DFT results

Task: estimate the r²SCAN+rVV10 with HSE06 band edges result for the BaF2(110)/LaYO3(001) interface.
Answer: barrier height for holes going from the film to the substrate -4.11 eV and barrier height for electrons going from the substrate to the film -1.63 eV

Q: What does r²SCAN+rVV10 give for Pm-3m CsCl(110) on Fd-3m ZnCr2O4(110)?
A: The work of separation (WoS) is 0.568 J/m2, the minimum interfacial distance is 2.39 angstrom and the interfacial dipole is -1.37 eV.

Q: What does DFT-r2SCAN give for Zr3Te (Amm2)?
A: The K_0 is 86 GPa.

Task: estimate the r²SCAN+rVV10 result for the LiBr(100)/FeAs2(010) interface, fit 2.
Answer: work of separation (WoS) 0.234 J/m2, minimum interfacial distance 2.75 angstrom and interfacial dipole -0.471 eV